Calculated properties

Formula  System  Method  Remark  Result
boron-doped silicon (Fd-3m) with a substitutional dopant concentration of 3.9×10²⁰ cm⁻³ (0.781 at.%)  periodic dopants in the neutral charge state, lattice vectors of the r2SCAN-relaxed undoped host, spin-orbit effects omitted  HSE06 on r2SCAN geometries  not checked against measurements  number of delocalised holes introduced per dopant 1; theoretical host bandgap before doping 1.143 eV
GaAs (F-43m) with Cd replacing 3.7% of the Ga atoms (8.1×10²⁰ cm⁻³)  periodic dopants in the neutral charge state, lattice vectors of the r2SCAN-relaxed undoped host, spin-orbit effects omitted  LAK on r2SCAN geometries  not checked against measurements  number of delocalised holes introduced per dopant 1
GaAs (F-43m) with Be on 3.12% of the Ga sites (6.9×10²⁰ cm⁻³)  periodic array of neutral dopants, at the undoped r2SCAN lattice, no spin-orbit coupling  r²SCAN  not checked against measurements  number of delocalised holes introduced per dopant 1
GaAs (F-43m) with C on 6.25% of the As sites (1.4×10²¹ cm⁻³)  periodic array of neutral dopants, at the undoped r2SCAN lattice, no spin-orbit coupling  TASK on r2SCAN geometries  not checked against measurements  number of delocalised holes introduced per dopant 1
2H-MoS2 (P63/mmc) substitutionally doped with phosphorus to 7.7×10²⁰ cm⁻³ (2.08% of the sulfur sites)  ordered uncharged dopants in a bulk layered crystal, r2SCAN+rVV10-optimized lattice of the undoped material, spin-orbit effects ignored  r2SCAN on r2SCAN+rVV10 geometries  not checked against measurements  number of delocalised holes introduced per dopant 1
InAs (F-43m) with C on 3.7% of the As sites (6.6×10²⁰ cm⁻³)  periodic array of neutral dopants, at the undoped r2SCAN+rVV10 lattice, no spin-orbit coupling  HSE06 on r2SCAN geometries  not checked against measurements  number of delocalised holes introduced per dopant 1; theoretical host bandgap before doping 0.399 eV
2H-MoS2 (P63/mmc) with Nb on 4.17% of the Mo sites (7.7×10²⁰ cm⁻³)  bulk layered crystal, periodic array of neutral dopants, at the undoped r2SCAN+rVV10 lattice, no spin-orbit coupling  TASK on r2SCAN+rVV10 geometries  not checked against measurements  number of delocalised holes introduced per dopant 1
Ge (Fd-3m) with B on 3.12% of the Ge sites (1.4×10²¹ cm⁻³)  periodic array of neutral dopants, at the undoped r2SCAN lattice, no spin-orbit coupling, conduction band edge taken at L  r²SCAN  not checked against measurements  number of delocalised holes introduced per dopant 1
2H-MoTe2 (P63/mmc) with Nb on 12.5% of the Mo sites (1.6×10²¹ cm⁻³)  bulk layered crystal, periodic array of neutral dopants, at the undoped r2SCAN+rVV10 lattice, no spin-orbit coupling  HSE06 on r2SCAN+rVV10 geometries  not checked against measurements  number of delocalised holes introduced per dopant 1; theoretical host bandgap before doping 1.181 eV
2H-MoSe2 (P63/mmc) substitutionally doped with phosphorus to 6.7×10²⁰ cm⁻³ (2.08% of the selenium sites)  ordered uncharged dopants in a bulk layered crystal, r2SCAN+rVV10-optimized lattice of the undoped material, spin-orbit effects ignored  TASK on r2SCAN+rVV10 geometries  not checked against measurements  number of delocalised holes introduced per dopant 1
4H-SiC (P63mc) at a substitutional B doping level of 3.8×10²⁰/cm³ (0.781% of Si lattice sites)  charge-neutral periodic doping, hexagonal site bonded to 4 carbon atoms, cell fixed to the undoped r2SCAN lattice, dopant site symmetry 3m, no spin-orbit interaction  TASK on r2SCAN geometries  not checked against measurements; another form is close in energy, and other methods may prefer it  number of delocalised holes introduced per dopant 1
Si3Ge (space group P-4m2) in which Ga replaces 6.25% of the Ge atoms (7.5×10²⁰ cm⁻³)  ordered alloy phase, periodic dopants in the neutral charge state, undoped r2SCAN lattice vectors, spin-orbit effects omitted  LAK on r2SCAN geometries  not checked against measurements  number of delocalised holes introduced per dopant 1